ReSTe (space group No. 216) / DFT-PBEsol (remark: without LO-TO splitting) / highest Γ-point phonon frequency 445 cm^-1
cotunnite-type SrH2 (space group Pnma) / TASK / calculated band gap 4.9 eV
Sr2Cu2PAs (space group P-6m2) / DFT-PBEsol / near-Fermi-level density of states (DOS, window half-width ≈ 0.2 eV) 0.131 states/eV per atom / G_H 46.55 GPa / isotropic Young's modulus in the Voigt–Reuss–Hill (VRH) scheme 114.1 GPa / elastic stiffness c11 156.8 GPa / elastic stiffness c12 38.99 GPa / elastic stiffness c13 39.53 GPa
MgHg6Se5Te2 (space group No. 160), (0001) plane strained biaxially by -2.4%, remaining dimensions unchanged / DFT-r2SCAN / frequency of the lowest Γ-point optical mode (negative values denote imaginary frequencies) 10.40 cm^-1
Sn2SeS3 (space group No. 166), (0001) in-plane biaxial strain of -2.4% / DFT-PBEsol / frequency of the lowest Γ-point optical mode (negative values denote imaginary frequencies) 50.31 cm^-1
NaFeO3 (space group No. 167) / CHGNet 0.3.0 (machine-learned potential) (remark: not the ground state) / frequency of the lowest Γ-point optical mode (negative values denote imaginary frequencies) 38.47 cm^-1
VFeRhPt (space group No. 47), -0.5% [001] uniaxial strain / optB88-vdW (remark: doubtful) / calculated band gap 0.0 eV
K2HfF4Cl2 (space group No. 12) / DFT-PBEsol / average high-frequency dielectric constant 2.417 / n_avg (long-wavelength limit, mean over directions) 1.555